First-principles data

1. bare Cu(111), reaction C6H6N* + NH3 → aniline + NH2* at a full inhibitor layer of aniline (bound by aniline → C6H6N* + ½ H2; 5.4 per nm²), 1.48 nm² cell, gas at 10 Pa: transition-state theory on rev-vdW-DF2//r²SCAN+rVV10 (remark: r2SCAN+rVV10 missed its lab check on layers' densities and losses; the reference surface relaxed to a lower form) Arrhenius activation energy of the reaction from the adsorbed state (250 °C) 0.63 eV, log10 of the rate constant of the reaction from the adsorbed state in s⁻¹ (250 °C) 8.2, log10 of the reverse rate constant in s⁻¹ (250 °C) 4.3, log10 of the reaction probability per collision (250 °C) -9.6
2. anatase-type TiO2 with Sn occupying 1 of the Ti sites in 8 formula units, (101) film at -2% biaxial strain, space group Cm, the ideal anatase cell's axes: GGA-PBEsol (remark: the same calculation in r2SCAN+rVV10 missed its lab check; r2SCAN+rVV10 missed a lab check of how strain shifts anatase's soft mode) soft-mode frequency along a 101 cm-1, soft-mode frequency along b 148 cm-1, soft-mode frequency along c 301 cm-1, soft-mode share of the ionic permittivity along a 0.14, soft-mode share of the ionic permittivity along b 0.12, soft-mode share of the ionic permittivity along c 0.28
3. gas-phase ion-pair dissociation e⁻ + InCl2(NiPr2) → InCl(NiPr2)⁺ + Cl⁻ + e⁻: PBE0-D3(BJ)//ωB97X-D3(BJ) (remark: not checked against measurements) thermochemical threshold energy at 0 K 6.85 eV
4. clean W(110) surface, isopropoxodimethylaluminium adsorbed on a full inhibitor layer of aniline (bound by aniline → C6H6N* + ½ H2; 2.0 per nm²), 1.48 nm² surface unit cell: transition-state theory on r²SCAN+rVV10 (remark: not checked against measurements; with estimated vibrations) Arrhenius activation energy of molecular desorption (250 °C) 1.77 eV, log10 of the prefactor of molecular desorption in s⁻¹ (250 °C) 19.9, log10 of the rate constant of molecular desorption in s⁻¹ (150 °C) -1.2, log10 of the rate constant of molecular desorption in s⁻¹ (250 °C) 2.9, log10 of the rate constant of molecular desorption in s⁻¹ (350 °C) 5.6
5. Cl-covered Si(110), reaction SiH2(g) + Cl* → SiH2Cl* (insertion in a surface bond) at a surface Si atom, surface cell area 1.25 nm²: rev-vdW-DF2//r²SCAN+rVV10 (remark: not checked against measurements; a structure isn't fully relaxed; includes the strain of a crowded layer) adsorption energy before reaction (negative if bound) -0.49 eV, reaction energy (from the separated reactants to the product) -2.55 eV
6. 5-layer stack of WSe2 in AbA CaC BcB AbA BaB stacking, stacking sequence read from the bottom up, capital letters denote anions: DFT-LDA (remark: not checked against measurements) lattice constant (fixed at the lone layer's) 3.252 Å, electrostatic potential step (vacuum above minus below) 197.4 mV, out-of-plane 2D polarization (positive upward) 1.748 pC/m
7. t-phase ZrO2 (space group P42/nmc) with 3.12 cation% Ca and 6.25 cation% Ta, stress-free, Zr29Ta2CaO64 SQS supercell, one configuration: r²SCAN+rVV10 (remark: not checked against measurements) shortest edge of the pseudocubic cell 5.079 Å, middle edge of the pseudocubic cell 5.090 Å, longest edge of the pseudocubic cell 5.197 Å
8. Mn at the Cu(111)/h-BN interface (coherent, 2 BN layers), areal solute density 1/0.66 nm⁻², commensurate 1:1 surface cells, θ = 0°, ε(BN) = 0.7%, 0.7%: r²SCAN+rVV10 (remark: not checked against measurements; an idealized interface, with no sites tried inside the BN) free-surface segregation energy from a substitutional site in bulk Cu (negative if bound) (solute on the Cu fracture surface) -0.14 eV
9. Dy-doped wurtzite AlN with Dy on 33.3% of cation sites, stress-free, Al32Dy16N48 SQS supercell, one configuration: GGA-PBEsol (remark: the same calculation in r2SCAN+rVV10 missed its lab check) optical permittivity perpendicular to c 5.76, optical permittivity along c 5.87
10. the reaction SiI4* → SiI3* + I* on Si-terminated NiSi2(111): RPBE//rev-vdW-DF2 (remark: the top lies below the separated reactants or products) energy of the transition state relative to the gas-phase reactant 0.36 eV
11. a-SiO2 (4.1 OH/nm²), bis(tert-butylimido)bis(dimethylamido)molybdenum adsorbed on a full inhibitor layer of bis(dimethylamino)dimethylsilane (bound by SiMe2(NMe2)2 + H* → SiC4H12N* + C2H7N; 2.1 per nm²), less one molecule per cell,, 1.45 nm² surface unit cell: HSE06-D3(BJ)//r²SCAN+rVV10 (remark: not checked against measurements; one patch of a glass that a learned potential made; the reference layer relaxed to a lower form; the slab has a lower form) molecular adsorption energy (negative if bound) -1.00 eV
12. H-covered Si(110), neutral Te atom on Si's site, surface cell area 1.25 nm²: rev-vdW-DF2//r²SCAN+rVV10 (remark: r2SCAN+rVV10 missed its lab check) segregation energy from the sixth atomic layer to the top atomic layer (negative if favourable) 0.96 eV, segregation energy from the sixth atomic layer to the third atomic layer (negative if favourable) 0.05 eV, segregation energy from the sixth atomic layer to the fourth atomic layer (negative if favourable) -0.02 eV, segregation energy from the sixth atomic layer to the top atomic layer, with that site's H gone to the gas as ½ H2 (negative if favourable) -1.24 eV
13. rearranged form of amorphous HfO2 with F, after replacing 0.8 O per nm² by 2 F each, removal of one surface atom as HfF4(g), 1.20 nm² cell: RPBE//r²SCAN+rVV10 (remark: not checked against measurements; an upper bound; one patch of a glass that a learned potential made) removal energy (at the easiest site found, with any ligands taken from the surface) 1.86 eV
14. O dangling bond (backed by two Hf) with Cl in place of the O near the interface of amorphous HfO2 on monolayer WSe2, in the amorphous HfO2, 1.1 Å away from interface 1: HSE06+D3(BJ) (remark: one site in one model) net spin moment (charge state 0) 0.00 μB, length of the Cl atom's shortest bond, to Hf (charge state 0) 2.473 Å, intrinsic atomic orbital (IAO) charge of the Cl atom (charge state 0) -0.31 e
15. bare Pt(111), HfCl4 adsorbed on a full inhibitor layer of (dimethylamino)trimethylsilane (bound by SiMe3(NMe2) → SiC5H14N* + ½ H2; 1.8 per nm²), less one molecule per cell,, 1.67 nm² cell: r²SCAN+rVV10 (remark: not checked against measurements) molecular adsorption energy (negative if bound) -2.58 eV
16. gaseous TeCl3⁻, singlet, anion of: tellurium trichloride: ωB97X-D3(BJ) zero-point energy 0.075 eV